Computed values

Crystal	System	Theory	Remark	Result
amorphous Al<sub>2</sub>O<sub>3</sub> with 7.2 OH per nm², carrying the product of O-H* + MoOF<sub>4</sub> → O-MoOF<sub>3</sub>* + HF	reaction MoOF3* + H2 → MoHOF2* + HF, 1.11 nm² periodic slab, gas held at 10 Pa	transition-state theory on HSE06-D3(BJ)//r2SCAN+rVV10	not checked against measurements; a lower path may exist; one patch of a glass that a learned potential made; the slab has a lower form	k<sub>B</sub> T² d ln k/dT for the reaction from the adsorbed state at 250 °C 1.30 eV; log k (base 10, k in s⁻¹) for the surface reaction from the adsorbed state at 250 °C -1.9; log10 k<sub>r</sub> (reverse reaction, k<sub>r</sub> in s⁻¹) at 250 °C 9.8; log10 γ (γ = reaction probability per collision) at 250 °C -14.9
amorphous Si3N4 with 4.3 NH2 and 4.3 NH per nm², carrying the product of N-H* + Ru(dmpd)2 → N-Ru(dmpd)* + Hdmpd	reaction Ru(dmpd)* + H2 → RuH* + Hdmpd, 1.16 nm² periodic slab, gas held at 10 Pa	transition-state theory on HSE06-D3(BJ)//r2SCAN+rVV10	not checked against measurements; a spin crossing wasn't calculated; its edge-sharing tetrahedra may be unusually reactive; one patch of a glass that a learned potential made; the precursor's own reaction is doubtful; the saddle covers only part of the step; the slab has a lower form	k<sub>B</sub> T² d ln k/dT for the reaction from the adsorbed state at 250 °C 0.81 eV; log k (base 10, k in s⁻¹) for the surface reaction from the adsorbed state at 250 °C 5.8; log10 k<sub>r</sub> (reverse reaction, k<sub>r</sub> in s⁻¹) at 250 °C 10.9; log10(r<sub>fwd</sub> / s⁻¹) per site at 250 °C, reverse reaction neglected -3.6
4H-SiC(0001) slab with every top-layer silicon atom terminated by one hydrogen atom	reaction Si-H* + MoF6 → Si-F* + MoHF5, 0.98 nm² periodic slab, gas held at 10 Pa	transition-state theory on HSE06-D3(BJ)//r2SCAN+rVV10	r2SCAN+rVV10 missed its lab check on sticking probabilities; an electron probably moves on adsorption; on the hexagonally stacked one of this polytype's two terraces	k<sub>B</sub> T² d ln k/dT for the reaction from the adsorbed state at 250 °C 1.32 eV; log k (base 10, k in s⁻¹) for the surface reaction from the adsorbed state at 250 °C -1.6
amorphous SiO2 with 4.1 OH per nm²	reaction Mo(MeCp)(CO)2(NO) → Mo(MeCp)(CO)(NO)* + CO (Mo(MeCp)(CO)2(NO) = dicarbonyl(methylcyclopentadienyl)(nitrosyl)molybdenum) at a full inhibitor layer of (dimethylamino)trimethylsilane (bound by SiMe3(NMe2) + H* → SiC3H9* + C2H7N; 2.8 per nm²), 1.45 nm² cell, gas at 10 Pa	transition-state theory on r2SCAN+rVV10	not checked against measurements; one patch of a glass that a learned potential made; the slab has a lower form; with estimated vibrations	k<sub>B</sub> T² d ln k/dT for the reaction from the adsorbed state at 250 °C 2.33 eV; log10 A (s⁻¹), reaction from the adsorbed state, 250 °C 12.0; log k (base 10, k in s⁻¹) for the surface reaction from the adsorbed state at 250 °C -10.5; log10 k<sub>r</sub> (reverse reaction, k<sub>r</sub> in s⁻¹) at 250 °C 9.5; log10 γ (γ = reaction probability per collision) at 250 °C -24.0
amorphous MoO<sub>3</sub> with an OH density of 4.1 nm⁻², as a model of native Mo oxide	reaction [C2H5O]* + MoO2Cl2 → Cl* + [C2H5O]MoO2Cl at a full inhibitor layer of ethanol (bound by EtOH + OH* → C2H5O* + H2O; 3.4 per nm²), 1.46 nm² periodic slab, gas held at 10 Pa	transition-state theory on rev-vdW-DF2//r2SCAN+rVV10	not checked against measurements; a structure isn't fully relaxed; from a constrained structure, not a true saddle; one patch of a glass that a learned potential made; with estimated vibrations	k<sub>B</sub> T² d ln k/dT for the reaction from the adsorbed state at 400 °C 0.47 eV; log k (base 10, k in s⁻¹) for the surface reaction from the adsorbed state at 400 °C 9.7; log10 k<sub>r</sub> (reverse reaction, k<sub>r</sub> in s⁻¹) at 400 °C 10.7; log10 γ (γ = reaction probability per collision) at 400 °C -3.8
clean TiN(100) surface	reaction Ru(chd)(CO)3 → Ru(chd)(CO)2* + CO* (Ru(chd)(CO)3 = tricarbonyl(1,3-cyclohexadiene)ruthenium) at a full inhibitor layer of trimethoxy(propyl)silane (bound by Si(nPr)(OMe)3 → SiC5H13O2* + CH3O*; 1.7 per nm²), less one molecule per cell,, 1.78 nm² periodic slab, gas held at 10 Pa	transition-state theory on r2SCAN+rVV10	not checked against measurements; with estimated vibrations	k<sub>B</sub> T² d ln k/dT for the reaction from the adsorbed state at 250 °C 0.75 eV; log10 A (s⁻¹), reaction from the adsorbed state, 250 °C 13.1; log k (base 10, k in s⁻¹) for the surface reaction from the adsorbed state at 250 °C 5.9; log10 k<sub>r</sub> (reverse reaction, k<sub>r</sub> in s⁻¹) at 250 °C 8.1; log10(r<sub>fwd</sub> / s⁻¹) per site at 250 °C, reverse reaction neglected 0.7
uncovered t-W<sub>2</sub>N(001), β-Mo<sub>2</sub>N prototype	reaction Ru(EtCp)2 → C14H17Ru* + H* (by C-H scission, on the surface's metal atoms; Ru(EtCp)2 = bis(ethylcyclopentadienyl)ruthenium) at a full inhibitor layer of (dimethylamino)trimethylsilane (bound by SiMe3(NMe2) → SiC5H14N* + ½ H2; 2.0 per nm²), less one molecule per cell,, 1.46 nm² periodic slab, gas held at 10 Pa	transition-state theory on optB88-vdW//r2SCAN+rVV10	not checked against measurements; an unconfirmed saddle; its electronic state is in doubt; the slab has a lower form; with estimated vibrations	k<sub>B</sub> T² d ln k/dT for the reaction from the adsorbed state at 250 °C 0.44 eV; log k (base 10, k in s⁻¹) for the surface reaction from the adsorbed state at 250 °C 8.9; log10 k<sub>r</sub> (reverse reaction, k<sub>r</sub> in s⁻¹) at 250 °C 0.9; log10 γ (γ = reaction probability per collision) at 250 °C -0.2
clean Ru(0001)	reaction Hf(NMe2)4 → C8H23HfN4* + H* (by C-H scission; Hf(NMe2)4 = tetrakis(dimethylamido)hafnium) at a full inhibitor layer of butylsilane (bound by SiH3(nBu) → SiC4H10* + H2; 6.3 per nm²), less one molecule per cell,, 1.57 nm² periodic slab, gas held at 10 Pa	transition-state theory on optB88-vdW//r2SCAN+rVV10	not checked against measurements; a surface atom is drawn up, over an unknown barrier; from a constrained structure, not a true saddle; the reference layer relaxed to a lower form; with estimated vibrations	k<sub>B</sub> T² d ln k/dT for the reaction from the adsorbed state at 250 °C 5.57 eV; log k (base 10, k in s⁻¹) for the surface reaction from the adsorbed state at 250 °C -45.0; log10 γ (γ = reaction probability per collision) at 250 °C -57.1